Simulation summary

## Ge/InGaAs (In content 12.5%) heterostructure, (110) orientation, at the in-plane lattice constant of Ge
HSE06 + spin-orbit coupling results
remark: this method failed a lab check: barrier for electrons
CBO (In0.125Ga0.875As relative to Ge): -0.104 eV

## PtGe2(101) grown on hexagonal BN(0001)
r2SCAN+rVV10 results
remark: this method failed a lab check: work of separation
separation work: 0.453 J m⁻²